At the B3LYP-D4/C-PCM with 12 explicit outer waters level, aqueous-phase [Pd(OH)2(H2O)4]2+ (singlet octahedral complex) (remark: a structure keeps a stray imaginary mode) shows a mean bond length ⟨Pd–OH⟩ of 1.950 Å, a Pd–water bond distance (avg.) of 2.043 Å, a mean number of hydrogen bonds accepted from the solute by outer-shell water molecules of 9.3 and an average number of HBs accepted from the outer solvating waters of 3.